1. Cr3Mo5 [Im-3m]: DFT-PBEsol atomic volume 13.9 Å^3/atom
2. InAl4AsPSb3 [P1], P1 order with 60% unlike pairs: DFT-PBEsol atomic volume 26.8 Å^3/atom
3. KAcCl4 [R-3m]: hybrid DFT (HSE06) atomic volume 32.3 Å^3/atom
4. Ta4CrFe3 [I4/mmm], I4/mmm ordering, 42% unlike pairs: MACE-MPA-0 (machine-learned potential) atomic volume 14.4 Å^3/atom